DFT results

With r²SCAN+rVV10 with HSE06 band edges, we obtain for an interstitial Li atom in actinium(III) chloride (AcCl3) (space group P6_3/m) (remark: further charges may be stable) a N_unpaired (q = +1) of 0.00 and a N_unpaired (q = 0) of 1. Calculations on K on Cs's site in CsOH·2H2O (space group Pca21) (site 4a at 0.15 0.4 0.39, in the growth that favours it most) with r²SCAN with HSE06 band edges yield a defect formation energy E^f for a mid-gap Fermi level of 0.24 eV. With r2SCAN meta-GGA, we obtain for the In2RhLi (100) surface (space group Fm-3m) (LiRh termination above 2 In and, on the other side, 2 In termination above LiRh) an average surface energy of 1.28 J/m^2 and a half the trace of the mean surface stress tensor (tensile positive) of 0.9 N/m. Calculations on interstitial Te in MgCdTe2 (space group Pmc21) with r²SCAN+rVV10 with HSE06 band edges (remark: further charges may be stable) yield a free-to-bound emission linewidth at room temperature (electron capture in charge state +1) of 0.28 eV. Calculations on the WScCa2O6 (001) surface (space group P2_1/c) (Ca2O2 termination above 2 O, from the bulk band edges) with r²SCAN+U yield a CBM depth below vacuum of 1.45 eV. With r2SCAN meta-GGA, we obtain for the Al2CoMn2B2 (110) surface (space group Cmmm) (Al termination above B) a surface energy γ of 2.74 J/m^2. Calculations on a missing O atom in RbZn2BO3Cl2 (space group R32) with DD-RSH-CAM (remark: further charges may be stable) yield a charge-state transition level (0/+2) referenced to the VBM of 4.63 eV and a charge-state transition level (0/+2) under the CBM of 4.08 eV. Calculations on antisite Se on the Hg sublattice in BeHg4Se5 (space group I-4) with DD-RSH-CAM (remark: further charges may be stable) yield a charge-state transition level (+1/+2) referenced to the VBM of 0.24 eV, a charge-state transition level (+1/+2) under the CBM of 0.53 eV, a charge-state transition level (0/+1) referenced to the VBM of 0.29 eV and a charge-state transition level (0/+1) under the CBM of 0.48 eV. With r²SCAN+rVV10 with HSE06 band edges, we obtain for interstitial H in GaAlSb2 (space group R3m) a charge-state transition level (−1/+1) referenced to the VBM of 0.40 eV and a charge-state transition level (−1/+1) under the CBM of 0.65 eV. With r²SCAN with HSE06 band edges, we obtain for a missing O atom in GaSc3O6 (space group R-3) (site 18f at 0.03 0.21 0.4) (remark: further charges may be stable) a zero-phonon line for hole capture in charge state +1 of 3.39 eV, a reorganization energy for hole capture by the q = +1 defect of 1.11 eV, a ⟨ħω⟩ (h⁺ capture, initial q = +1) of 54 meV, a lower bound on the Huang–Rhys factor S for hole capture in charge state +1 of 20.7, a classical hole capture barrier (q = +1) of 1.17 eV and a luminescence peak if a centre of charge +1 captures a hole radiatively of 2.28 eV. Calculations on the InLa3C (100) surface (space group Pm-3m) (La2C termination above LaIn) with r2SCAN meta-GGA yield a WF of 2.79 eV. With HSE06 hybrid DFT, we obtain for a pair made of Si-site P and C-site B in 3C-carborundum a charge-state transition level (0/+1) referenced to the VBM of 0.18 eV and a charge-state transition level (0/+1) under the CBM of 2.05 eV. Calculations on the In2Ba3P4 (110) surface (space group C2/c) (Ba termination above P) with r²SCAN+rVV10 yield a surface energy γ of 0.78 J/m^2. Calculations on the NiBa2F6 (001) surface (space group I4/mmm) (F termination above Ba, from the bulk band edges) with HSE06 hybrid DFT yield a valence band maximum below the vacuum level of 7.37 eV. With HSE06 hybrid DFT, we obtain for the AlFeZnO4 (001) surface (space group Imma) (half a layer of Al2O4 termination above Zn, from the bulk band edges) a valence band maximum below the vacuum level of 9.13 eV. With r2SCAN meta-GGA, we obtain for the (001) surface of GeV4Se8 (space group I-4m2) (ending in 4 Se over 2 V) a half the trace of the surface stress tensor (tensile positive) of 0.9 N/m. With r²SCAN+U, we obtain for Ti4CaO8 (space group P-1) a heat of formation of -3.23 eV/atom. With r²SCAN+rVV10, we obtain for MnNiSe4 (space group P2/m) an exfoliation energy per unit area of 23.3 meV/Å², an exfoliation energy of 85 meV/atom, a monolayer DOS at E_F of 0.28 per eV per atom, a monolayer band overlap of 0.39 eV and a monolayer WF of 5.30 eV. With HSE06 hybrid DFT, we obtain for the random-alloy phase of YxSc1−xVO4 (x = 0.25) (space group I4_1/a) a conduction band edge near k = (0.55, 0.38, 0) relative to the VBM of 4.14 eV and a conduction band edge near k = (0.01, 0.27, 1) relative to the VBM of 4.31 eV. With r2SCAN meta-GGA, we obtain for the random-alloy phase of CuInxB1−xS2 (x = 0.625) (space group I-42d) a heat of formation of -0.51 eV/atom. With r²SCAN with HSE06 band edges, we obtain for Mg on Nd's site in NdCuS2 (space group P21/c) (in the growth that favours it most) a defect formation energy of the +1 charge state for E_F at the valence band edge of 1.49 eV and a defect formation energy of the -1 charge state for E_F at the valence band edge of 1.83 eV. With HSE06 hybrid DFT, we obtain for a pair made of an interstitial Co atom and substitutional In in elemental silicon (Si) an E_b for (In_Si–Co_i) (q = 0) from In_Si (q = -1) + Co_i (q = +1) (isolated defects minus complex) of 0.53 eV. Calculations on the Rh2NdB2C (101) surface (space group I4/mmm) (half a layer of Nd termination above Rh) with r2SCAN meta-GGA yield a half the trace of the surface stress tensor (tensile positive) of 1.7 N/m. With r2SCAN meta-GGA, we obtain for a (10-11)-oriented surface of barium tetragermanate (BaGe4O9) (space group P321) (half a layer of O termination above Ge) a WF of 6.52 eV. With r²SCAN with HSE06 band edges, we obtain for Si-site P in BeAg2SiSe4 (space group I-4) a PL band width W(300 K) for hole capture by the 0 state of 0.34 eV. Calculations on the AlGaAg2Y4 (10-11) surface (space group R-3m) (Y termination above Ag, Y and Ga) with r2SCAN meta-GGA yield a WF of 2.99 eV. Calculations on Mg-site Li in CdMg5O6 (space group C2/m) (site 4h at 0 0.17 0.5, in the growth that favours it most) with r²SCAN with HSE06 band edges (remark: further charges may be stable) yield a defect formation energy of the +1 charge state for E_F at the valence band edge of 1.83 eV and a defect formation energy of the -1 charge state for E_F at the valence band edge of 1.81 eV. With r²SCAN with HSE06 band edges, we obtain for antisite S on the In sublattice in In4Bi2S9 (space group P-3c1) (site 4d at 1/3 2/3 0.02, in the growth that favours it most) (remark: further charges may be stable) a defect formation energy E^f for a mid-gap Fermi level of 1.52 eV. Calculations on the Fe2Y2Ba4O11 (010) surface (space group Pmc2_1) (O termination above 2 O, from the bulk band edges) with HSE06 hybrid DFT yield a valence band maximum below the vacuum level of 5.60 eV. Calculations on Al-site Mg in AlSr2GeP (space group P2_1/m) with r²SCAN+rVV10 with HSE06 band edges yield a charge-state transition level (−1/0) referenced to the VBM of 0.01 eV and a charge-state transition level (−1/0) under the CBM of 0.68 eV. With r2SCAN meta-GGA, we obtain for the molybdenum borosilicide T2 phase (110) surface (2 Mo termination above Mo2Si2 and, on the other side, B termination above Mo4B2) an average surface energy of 3.05 J/m^2 and a half the trace of the mean surface stress tensor (tensile positive) of 2.8 N/m. Calculations on the (20-1) surface of Mn2CrSe6 (space group C2/m) (ending in 3 Se over Mn2Cr) with r²SCAN+rVV10 yield a WF of 5.82 eV.